DFT results

- bare AlN(10-10), C atom (in C2H6N; bonded to 3 H and N; C-N 1.42 Å) of the adsorbed product of the step Ti(NMe2)4 → Ti(NMe2)3* + NMe2*, coverage 1.08 per nm²: r²SCAN ΔSCF on r²SCAN+rVV10 geometries (remark: not checked against measurements; the product may have lower forms) core-level C 1s binding-energy shift (relative to C bonded to 3 H and N in gaseous Ti(NMe2)4, a mean over 8 such atoms) -0.25 eV, initial-state part of the C 1s shift (relative to C bonded to 3 H and N in gaseous Ti(NMe2)4, a mean over 8 such atoms) 1.18 eV, final-state (screening) part of the C 1s shift (relative to C bonded to 3 H and N in gaseous Ti(NMe2)4, a mean over 8 such atoms) -1.43 eV
- α-cristobalite SiO2(101) with 4.9 single silanols per nm², C atom (in C2H4Al; bonded to 2 H, C and Al; one of 2 alike) of the adsorbed product of the step O-AlEt2* → O-Al(CH2CH2)* + C2H6 (earlier: AlEt3 monomer binds at O-H and loses Et as C2H6), coverage 0.61 per nm²: HSE06 ΔSCF on r²SCAN+rVV10 geometries (remark: not checked against measurements; the product may have lower forms) core-level C 1s binding-energy shift (relative to C bonded to 2 H, C and Al in gaseous AlEt3) -0.94 eV
- bare Pnma-NiSi(010) (shortest cell edge along b), C atom (bonded to 3 H and C; one of 6 alike) of intact adsorbed W(NtBu)2(NMe2)2, coverage 0.44 per nm²: RPBE ΔSCF on r²SCAN+rVV10 geometries (remark: not checked against measurements; the thin slab distorts; the surface is metastable, as it has a lower form; partly dissociated, with a bond stretched by over 18%; a charge-transfer final state, so the main line may lie higher) core-level C 1s binding-energy shift (relative to C bonded to 3 H and C in gaseous W(NtBu)2(NMe2)2, after adding the adsorbate-free surface's work function) -0.10 eV
- hydroxylated monoclinic HfO2(-111), with 2.3 terminal OH and 2.3 bridging OH per nm², C atom (bonded to 3 H and C; one of 4 alike) of intact adsorbed SiH3(NiPr2), coverage 0.76 per nm²: HSE06 ΔSCF on r²SCAN+rVV10 geometries (remark: not checked against measurements) core-level C 1s binding-energy shift (relative to C bonded to 3 H and C in gaseous SiH3(NiPr2)) -0.75 eV
- half-monolayer (2×1) phase of O in triply coordinated sites on W(110), C atom (in C6H14N; bonded to H, N and 2 C; C-N 1.51 Å, C-C 1.53 Å) of the adsorbed product of the step SiH3(NiPr2) → SiH3* + NiPr2*, coverage 0.88 per nm²: RPBE ΔSCF on r²SCAN+rVV10 geometries (remark: not checked against measurements; the product may have lower forms) core-level C 1s binding-energy shift (relative to C bonded to H, N and 2 C in gaseous SiH3(NiPr2), after adding the adsorbate-free surface's work function) -1.42 eV
- Ru(0001) slab with H adatoms in threefold fcc sites at full monolayer coverage, C atom (in C16H41HfN4, which has no bond to the surface; bonded to 3 H and C; one of 8 alike) of reacted Hf(NEt2)4 (turned into C16H41HfN4 (with H from the slab, with no bond to the surface)), coverage 0.63 per nm²: PBEsol ΔSCF on r²SCAN+rVV10 geometries (remark: not checked against measurements; other products may be lower; the hole is probably overscreened in this small cell) core-level C 1s binding-energy shift (relative to C bonded to 3 H and C in gaseous Hf(NEt2)4, after adding the adsorbate-free surface's work function) 0.21 eV
- clean Cu2O(111), C atom (in CH3Al; bonded to 3 H and Al) of reacted AlMe3 (split into CH3Al (on O), CH3 (on O) and CH3CuO (with CuO from the slab, with no bond to the surface)), coverage 0.81 per nm²: r²SCAN ΔSCF on r²SCAN+rVV10 geometries (remark: not checked against measurements; another termination may be more stable; the surface is metastable, as it has a lower form; includes a rearrangement of the slab; other products may be lower) core-level C 1s binding-energy shift (relative to C bonded to 3 H and Al in gaseous AlMe3) -0.68 eV, initial-state part of the C 1s shift (relative to C bonded to 3 H and Al in gaseous AlMe3) 0.59 eV, final-state (screening) part of the C 1s shift (relative to C bonded to 3 H and Al in gaseous AlMe3) -1.27 eV
- pristine rhodium (111) substrate, C atom (bonded to 3 H and C; one of 2 alike) of intact adsorbed Ru(EtCp)2, coverage 1.01 per nm²: RPBE ΔSCF on r²SCAN+rVV10 geometries (remark: not checked against measurements; partly dissociated, with a bond stretched by over 18%) core-level C 1s binding-energy shift (relative to C bonded to 3 H and C in gaseous Ru(EtCp)2, after adding the adsorbate-free surface's work function) -0.36 eV